Simulation summary

Ta4SnC2Se (P-6m2), +3% uniaxial strain along [1-100], other dimensions held by r2SCAN meta-GGA => mean density of states in a window of roughly ±0.2 eV centred on EF 0.339 states/eV per atom, uniaxial stress σ (positive in tension) 6.643 GPa
monoclinic CoMoSe4 (P2/c, no. 13) by BEEF-vdW => mean atomic volume 19.2 A^3/atom
tetragonal Mo2Co4PtGeSi4 (I4mm, no. 107) by GGA-PBEsol => magnetic moment 0.11 μB/atom
hexagonal Y3RhAgPdGa3 (P-6, no. 174), +1.5% uniaxial strain along [11-20] by HSE06 hybrid DFT => mean atomic volume 20.0 A^3/atom